Crystal  Symmetry  Case  Functional  Remark  Result
RhAl  Pm3̄m  unsupported nanowire of diameter 1.83 nm with its axis along [110], made, 84 atoms per repeat, as Al42Rh42, 300 K, current along the wire, by projection on atomic spheres  r²SCAN  the k-mesh may miscount a channel  fraction of the ballistic conductance carried by undercoordinated atoms 69.0 %
the aqueous reaction HF + Si(OH)2(SiH3)2 → SiF(OH)2(SiH3) + SiH4  -  undissociated molecules at 1 mol/L in pure water, no explicit solvent  PBE0-D3(BJ)/SMD//B3LYP-D4  checked against only a few measurements; the continuum hydrates HF too weakly  Δ_rG(25 °C) -140.1 kJ/mol
isolated neutral Ag–Sn diatomic system  -  lowest electronic state found, head-on collision, by centre-of-mass energy  scalar-relativistic PBE0  not checked against measurements  closest-approach distance at 1000 eV 0.716 Å; closest-approach distance at 3000 eV 0.518 Å
an isolated pair of neutral Li and F atoms  -  lowest electronic state found, the interaction energy over the bare nuclei's repulsion  scalar-relativistic r²SCAN  not checked against measurements  screening function χ at an internuclear separation of 0.05 Å 0.733; screening function χ at an internuclear separation of 0.07 Å 0.660; screening function χ at an internuclear separation of 0.1 Å 0.572; screening function χ at an internuclear separation of 0.125 Å 0.509; screening function χ at an internuclear separation of 0.15 Å 0.452; screening function χ at an internuclear separation of 0.2 Å 0.355
amorphous SiO₂ with 4.1×10¹⁴ OH/cm²  -  reaction [C11H19O2]* + RuO4 → [C11H19O2]O2RuO2* at a full inhibitor layer of 2,2,6,6-tetramethyl-3,5-heptanedione (enol) (bound by Hthd + OH* → C11H19O2* + H2O; 1.4 per nm²), 1.45 nm² cell, gas at 10 Pa  transition-state theory on HSE06-D3(BJ)//r²SCAN+rVV10  not checked against measurements; one patch of a glass that a learned potential made; the product can fall back, so it assumes a further step that takes 1 s; the reference layer relaxed to a lower form; the slab has a lower form; with estimated vibrations  log₁₀ of the net reaction rate per surface site (s⁻¹) at 150 °C, side reactions ignored -2.0; log₁₀ of the net reaction rate per surface site (s⁻¹) at 250 °C, side reactions ignored -1.6; log₁₀ of the net reaction rate per surface site (s⁻¹) at 350 °C, side reactions ignored -1.2
AlH₂(CH₃O)(ads) → AlH(CH₃O)(ads) + H(ads) on Al-terminated Al₃Ta(110)  -  -  harmonic transition-state theory on optB88-vdW//rev-vdW-DF2  the same calculation in rev-vdW-DF2 missed its lab check on barriers  log10(k_1/s⁻¹), forward step, T = 200 °C 6.4; log10(k_1/s⁻¹), forward step, T = 300 °C 7.7; log10(k_1/s⁻¹), forward step, T = 400 °C 8.7; reactive sticking coefficient at 300 °C (log10) 0.0
hexafluoroacetylacetone (enol) adsorbed on bare bixbyite Y2O3(111)  -  coverage 0.52 per nm², reacted: split into C5HO2F6 (on Y) and H (on O), 1 O-H bond opened  ωB97M-V//r²SCAN+rVV10  not checked against measurements; other products may be lower  reactive adsorption energy from the gas (negative if exothermic) -4.12 eV
thermal ALD of CuAl2 on Al-terminated θ-CuAl2(001) from Cu(P(CH3)3)Cp, then Al(CH3)3, then H2  -  doses: 10 Pa for 2 s then 100 Pa for 10 s then 100 Pa for 10 s, with 5 s purges  a mean-field microkinetic model on optB88-vdW//rev-vdW-DF2 (worse than guessing on published processes)  this model missed its lab check; the precursor already loosens a ligand as it lands; the model has no sink for the precursor's carbon, so any that stays limits growth; saturation is unsure, as dense layers rebuild the surface; no growth of CuAl2, with solid C favoured; that may be false, as this functional puts deposition too far uphill  net Al loading per cycle at T = 100 °C 0.00 atoms/nm²; net Cu loading per cycle at T = 100 °C 0.052 atoms/nm²